Computed values

r²SCAN predicts that LaZrPd2Sb2 in P-3m1 has an a-axis length of 4.586 Å, a c-axis lattice parameter of 7.468 Å, a mass per unit volume of 8.382 g/cm^3 and an average nearest-neighbor distance ⟨dNN⟩ of 2.840 Å.

MACE-MPA-0 (machine-learned potential) predicts that TlInSeCl6 in I-4 (-1.6% uniaxial strain along [001]) has an energy difference ΔE with respect to the unstrained lattice of 0.245 meV atom⁻¹ and a uniaxial stress (+ tensile, − compressive) of -0.166 GPa.